DFT results

Formula; Space group; Method; Mean atomic volume [Å³/atom]
Sr5VSb4; P1; DFT (r2SCAN); 33.5
ZrMoO5; P4/n; r2SCAN+rVV10; 14.4
CrVTe4; P2_1/c; r2SCAN+rVV10; 24.9
CoNiIr3In2; P1; DFT (r2SCAN); 16.5